Simulation summary

fluorinated (111) surface of bixbyite In₂O₃ (10.1 F per nm²), etch step *InF4 + HCl(g) → *InF4-Cl + H (on 1 F) (HCl splitting its H-Cl bond), simulation cell of 1.78 nm² / r2SCAN+rVV10 (remark: the surface has many forms, and lower ones may exist; charges from the smooth valence density) / summed Bader partial charge of the atoms supplied by the gas (transition state) 0.09 e